First-principles data

defect chalcopyrite zinc gallium selenide (I-4, tetragonal), p-type carriers; r²SCAN+SOC; maximum PF/τ at 300 K with a Seebeck coefficient of at least 100 μV/K in magnitude 9.2 ×10¹⁰ W/(m K² s)